BrGeI2Rb (space group Cm, #8) (+3.6% axial strain in the [001] direction) was studied in PBE (remark: doubtful), where its energy relative to the unstrained cell equals 1.677 meV/atom.
As7Ga5In2 (space group P1, #1) (biaxially strained by -2.4% in the (100) plane) was studied in r2SCAN, where its energy relative to the unstrained cell equals 12.74 meV/atom and its mean in-plane stress, positive in tension equals -3.541 GPa.
Within PET-MAD-S 1.6 (machine-learned potential), Co6Nb7 (space group R-3m, #166) (biaxially strained by +1% in the (0001) plane) is found to have an energy relative to the unstrained cell of 2.867 meV/atom and a mean in-plane stress, positive in tension of 3.196 GPa.
NbO8ScSi2 (space group I-4m2, #119) (biaxially strained by -2.4% in the (110) plane) was studied in MACE-MPA-0 (machine-learned potential), where its energy relative to the unstrained cell equals 12.65 meV/atom and its mean in-plane stress, positive in tension equals -7.841 GPa.
Within GFN1-xTB (tight binding), Co2NiPtSi4 (space group Pm, #6) ((001) biaxial strain, ε∥ = -3%, ε⊥ = 0) (remark: doubtful: it relaxed to a cell whose proportions differ from the given one's by over 8%) is found to have an energy relative to the unstrained cell of 28.85 meV/atom and a mean in-plane stress, positive in tension of -12.29 GPa.
Within PW91, silver diphosphide (space group P21/c, #14) (under +4.5% shear between [001] and [010]) is found to have an energy relative to the unstrained cell of 5.915 meV/atom and a shear stress of 2.143 GPa.
MgPb (space group Pmma, #51) (biaxially strained by +3% in the (001) plane) was studied in EAM (force field) (remark: doubtful: it relaxed to a cell whose proportions differ from the given one's by over 8%), where its energy relative to the unstrained cell equals 8.057 meV/atom and its mean in-plane stress, positive in tension equals 1.605 GPa.
Sc2InN3 (space group P-3m1) (+2% biaxial strain in the (0001) plane) was studied in CHGNet 0.3.0 (machine-learned potential), where its energy relative to the unstrained cell equals 7.647 meV/atom and its mean in-plane stress, positive in tension equals 4.990 GPa.
Within PBEsol, Cd5S3Se2 (space group R3m, #160) ((11-20) biaxial strain, ε∥ = -1.5%, ε⊥ = 0) (remark: doubtful) is found to have an energy relative to the unstrained cell of 4.763 meV/atom.
rubidium fluoride (space group Fm-3m, #225) (+1% axial strain in the [110] direction) was studied in PBE, where its energy relative to the unstrained cell equals 0.259 meV/atom and its uniaxial stress, positive in tension equals 0.360 GPa.
AuITe2 (space group Pmma, #51) (-2.4% axial strain in the [010] direction) was studied in PBEsol, where its energy relative to the unstrained cell equals 4.136 meV/atom and its uniaxial stress, positive in tension equals -1.888 GPa.
Li4Nb3Mn3Te2O16 (space group Cm) (+2.4% uniaxial strain along [010], other dimensions held) was studied in PET-OMat-S (machine-learned potential) (remark: not the ground state), where its energy relative to the unstrained cell equals 3.632 meV/atom and its uniaxial stress, positive in tension equals 3.697 GPa.
In2GaAl5N8 (space group P3m1) (+0.8% biaxial strain in the (0001) plane) was studied in PET-MAD-S 1.6 (machine-learned potential), where its energy relative to the unstrained cell equals 1.769 meV/atom and its mean in-plane stress, positive in tension equals 2.981 GPa.
Within MACE-MPA-0 (machine-learned potential), C4Nb3Ru2Ta3 (space group P-3m1, #164) (+1% axial strain in the [1-100] direction) is found to have an energy relative to the unstrained cell of 1.242 meV/atom and a uniaxial stress, positive in tension of 3.035 GPa.
Ba2O6ScTa (space group P4/mmm, #123) (biaxially strained by +1.5% in the (110) plane) was studied in PET-OMat-S (machine-learned potential), where its energy relative to the unstrained cell equals 5.445 meV/atom and its mean in-plane stress, positive in tension equals 3.930 GPa.
Within PBE, a two-dimensional crystal of zirconium(IV) selenide (uniaxial strain εxx = -2.4%, x ∥ shortest lattice vector) is found to have an energy relative to the unstrained cell of 4.935 meV/atom and a uniaxial stress, positive in tension of -1.598 N/m.
Within PBEsol, FeIP (space group Pmn21, #31) (uniaxial ε_[010] = +2%, ε⊥ = 0) is found to have an energy relative to the unstrained cell of 2.549 meV/atom and a uniaxial stress, positive in tension of 2.378 GPa.
LaRu3SiSb (space group P-6m2) (+1.6% uniaxial strain along [1-100]) was studied in PET-OMAD-S (machine-learned potential), where its energy relative to the unstrained cell equals 2.164 meV/atom and its uniaxial stress, positive in tension equals 2.269 GPa.
hafnium(IV) silicate (space group F-43m, #216) ((001) biaxial strain, ε∥ = -2.4%, ε⊥ = 0) was studied in PBE, where its energy relative to the unstrained cell equals 20.65 meV/atom and its mean in-plane stress, positive in tension equals -5.948 GPa.
Ag6TeSe5 (space group P3m1) (+1.5% uniaxial strain along [0001], other dimensions held) was studied in PET-OMat-S (machine-learned potential), where its energy relative to the unstrained cell equals 1.304 meV/atom and its uniaxial stress, positive in tension equals 1.011 GPa.
Within PBEsol, B3PAs2 (space group Imm2) (+2.4% biaxial strain in the (100) plane) is found to have an energy relative to the unstrained cell of 16.96 meV/atom and a mean in-plane stress, positive in tension of 8.491 GPa.
Pb2SeTe (space group R-3m, #166) (biaxially strained by -1% in the (0001) plane) was studied in LDA, where its energy relative to the unstrained cell equals 1.463 meV/atom and its mean in-plane stress, positive in tension equals -0.803 GPa.
Within PBEsol, GaInSc2Se6 (space group R3, #146) (biaxially strained by +3% in the (0001) plane) is found to have an energy relative to the unstrained cell of 13.62 meV/atom and a mean in-plane stress, positive in tension of 3.075 GPa.
A two-dimensional crystal of stannic sulfide (isotropic in-plane strain of +4%) was studied in PBEsol, where its energy relative to the unstrained cell equals 30.77 meV/atom and its mean in-plane stress, positive in tension equals 3.071 N/m.
Al2GaIn3P6 (space group P3m1, #156) (under +3.38% shear between [11-20] and [0001]) was studied in PET-OMat-S+D3(BJ) (machine-learned potential), where its energy relative to the unstrained cell equals 2.764 meV/atom and its shear stress equals 1.123 GPa.
Al3AsP2 (space group Imm2, #44) (-0.75% axial strain in the [001] direction) was studied in PBEsol, where its energy relative to the unstrained cell equals 0.297 meV/atom and its uniaxial stress, positive in tension equals -0.577 GPa.
Within PET-MAD-S 1.6 (machine-learned potential), BaHg2Se7Si2 (space group Pc, #7) (biaxially strained by +1% in the (001) plane) is found to have an energy relative to the unstrained cell of 0.566 meV/atom and a mean in-plane stress, positive in tension of 0.300 GPa.
3C-SiC (space group F-43m) (+2% biaxial strain in the (111) plane) was studied in EDIP (force field), where its energy relative to the unstrained cell equals 12.81 meV/atom and its mean in-plane stress, positive in tension equals 9.647 GPa.
Within PBEsol, F12GaRb4V (space group P-3m1, #164) (-1.5% axial strain in the [0001] direction) is found to have an energy relative to the unstrained cell of 0.154 meV/atom and a uniaxial stress, positive in tension of -0.189 GPa.
As2In6P3Sb (space group P31m, #157) (biaxially strained by -2% in the (0001) plane) was studied in PET-MAD-S 1.6 (machine-learned potential), where its energy relative to the unstrained cell equals 8.664 meV/atom and its mean in-plane stress, positive in tension equals -2.539 GPa.
Within PW91, Al6Ga2NP7 (space group Cm, #8) (under +3% shear between [001] and [010]) (remark: doubtful: it includes the strain energy of another functional's geometry) is found to have an energy relative to the unstrained cell of 2.256 meV/atom.
Within PET-MAD-S 1.6 (machine-learned potential), Ba4O10PtTi2 (space group Cmce, #64) (+3% axial strain in the [010] direction) is found to have an energy relative to the unstrained cell of 4.628 meV/atom and a uniaxial stress, positive in tension of 3.175 GPa.